Computed values

| crystal | symmetry | theory | E_form [eV atom⁻¹] | measured |
|---|---|---|---|---|
| BaO6SrTeZn | P42/nnm, tetragonal | r2SCAN+rVV10 | -2.29 | - |
| Hg2InLiTe4 | I-4, tetragonal | r2SCAN+rVV10 | -0.45 | - |
| Co6O15Ta2Te2 | R32, rhombohedral | r2SCAN+U+rVV10 | -1.77 | - |
| Pt3Si | Immm, orthorhombic | r2SCAN | -0.56 | Pt3Si (phase not stated): formation enthalpy -211 kJ/mol (298 K) |